DFT results

* Ga5Sb4Bi in R3m: SevenNet-l3i5 (machine-learned potential) lowest optical phonon at the zone centre (negative if imaginary) 24.60 cm⁻¹